Computed values

rhombohedral Mg$_3$TeO$_6$ (magnesium orthotellurate) (No. 146) was studied in HSE06 hybrid DFT, where its calculated band-gap energy equals 5.04 eV. Within r2SCAN meta-GGA, B2 AuCd is found to have an Au-5d N(E$_F$) per eV per Au atom of 0.045 and a Cd-4d N(E$_F$) per eV per Cd atom of 0.005. Within r2SCAN meta-GGA, monoclinic Na3 O6 Pu1 (No. 14) is found to have a formation energy from the elements of -1.96 eV/atom. Within r2SCAN meta-GGA, LaAcH6 (R-3m) is found to have a minimum lanthanum–hydrogen bond distance d$_{min}$ of 2.41 Å, a minimum H–H interatomic distance of 2.42 Å and a minimum actinium–hydrogen bond distance d$_{min}$ of 2.49 Å.